r²SCAN run on LaTiCuSi in Cmmm, no spin finished: volume = 20 Å^3/atom
r²SCAN run on BaIn2 in Imma finished: volume = 33 Å^3/atom
r²SCAN run on Sn2SrZn in P21/m finished: volume = 27 Å^3/atom
r²SCAN+U+rVV10 run on Cr4F14O in C2/m finished: volume = 11 Å^3/atom
r²SCAN+rVV10 run on FeIMnSe2 in C2/m finished: volume = 26 Å^3/atom
r²SCAN run on Co3Mo4Ti in R-3m finished: volume = 14 Å^3/atom
r²SCAN+rVV10 run on S5WZr in P4/n finished: volume = 24 Å^3/atom
r²SCAN run on BaCa2O3 in I4/mmm finished: volume = 17 Å^3/atom
r²SCAN run on FeNi3Sn4 in P-3m1 finished: volume = 18 Å^3/atom
r²SCAN run on NO2Ta2 in P21/m, non-spin-polarized finished: volume = 12 Å^3/atom
r²SCAN run on Zr2WCrB2N2 in Amm2, no spin finished: volume = 11 Å^3/atom
HSE06 run on AlInO3 in Pnma finished: volume = 10 Å^3/atom